Calculated properties

r2SCAN gives V_C at the C core of the basal-plane 90° Shockley partial in hexagonal SiC (space group P63mc) (4H polytype, Burgers vector 1/3⟨1-100⟩, line along ⟨11-20⟩, glide plane (0001), core structure: glide set, with the single-period reconstruction, one defect per 12.3 Å of line) (remark: this method missed its lab check in Si; may include the metastable core's own relaxation) a dislocation binding energy with the Fermi level at the middle of the band gap, positive if attractive, defect charge +2 in the bulk and 0 at the dislocation core of 4.23 eV, a dislocation binding energy of the defect with charge +2, positive if attractive of 2.13 eV and a dislocation binding energy of the defect with charge 0, positive if attractive of 4.29 eV. binary-encounter-Bethe (BEB) theory on Hartree-Fock orbitals with an ωB97M-V threshold predicts that gaseous AlCl2(AsH3) (name: (arsine)dichloroaluminium) (remark: this method missed its lab check) has a peak value of the total electron ionisation cross-section Q_ion of 14.4 Å². r2SCAN gives Ag on Ge's site in rutile GeO2 (space group P42/mnm) (net spin 2 μB at charge -1 and 1 μB at charge -2) (remark: such values missed their lab check) a reorganisation energy λ for q = -1, starting at the q = -2 equilibrium geometry of 0.82 eV, a Huang–Rhys factor for lattice relaxation after the charge-state change -2 → -1, evaluated in charge state -1 of 12, an effective phonon energy ħΩ in charge state -1, along the -1/-2 configuration coordinate of 58 meV, a reorganisation energy λ for q = -2, starting at the q = -1 equilibrium geometry of 0.77 eV, a Huang–Rhys factor for lattice relaxation after the charge-state change -1 → -2, evaluated in charge state -2 of 12 and an effective phonon energy ħΩ in charge state -2, along the -1/-2 configuration coordinate of 56 meV. r²SCAN molecular dynamics predicts that one impact of a neutral 25 eV Cl atom on pristine TiN(100) (incident along the normal, aimed at a point 0.1 Å from the highest Ti atom, on a line that passes 0.10 Å from Ti 0.2 Å below the top and 0.10 Å from N 2.2 Å below the top, slab at 0 K, depths below the host's highest atom, negative above it) (remark: one trajectory, not a mean) has a depth of the impinging particle after 0.7 fs of simulation time of -3.36 Å, a depth of the impinging particle after 5.8 fs of simulation time of -2.73 Å, a depth of the impinging particle after 10.9 fs of simulation time of -2.10 Å, a depth of the impinging particle after 16.2 fs of simulation time of -1.48 Å, a depth of the impinging particle after 20.3 fs of simulation time of -1.16 Å and a depth of the impinging particle after 31.9 fs of simulation time of -1.44 Å.